Calculated properties

- thermal ALD of Ni on Ni(111) from Ni(acac)2, then HCOOH, doses: 10 Pa for 2 s then 100 Pa for 10 s, with 5 s purges, acac: acetylacetonate: a mean-field microkinetic model on rev-vdW-DF2 (worse than guessing on published processes) (remark: this model missed its lab check; may miss an oxide, with no Hubbard U; the model has no sink for the precursor's carbon, so any that stays limits growth; no growth of Ni, with solid C favoured; that may be false, as this functional puts deposition too far uphill) net Ni deposition per ALD cycle at 100 °C 0.00 atoms/nm², net Ni deposition per ALD cycle at 200 °C 0.00 atoms/nm²
- two-step thermal ALD of NiSi (Ni(dmap)2 pulse, then SiH2Cl2 pulse) on Ni,Si-terminated NiSi(010) in the b < a < c axis setting, doses: 10 Pa for 2 s then 100 Pa for 10 s, with 5 s purges, dmap: 1-dimethylamino-2-propoxide: a mean-field microkinetic model on r2SCAN+rVV10//rev-vdW-DF2 (worse than guessing on published processes) (remark: this model missed its lab check; growth from the precursor alone may be false; the precursor already loosens a ligand as it lands; the model has no sink for the precursor's carbon, so any that stays limits growth; saturation is unsure, as dense layers rebuild the surface; self-limited growth, with solid C favoured; the amount may depend on the film's assumed reach) net Ni deposition per ALD cycle at 200 °C 21 atoms/nm², net Si deposition per ALD cycle at 200 °C 22 atoms/nm²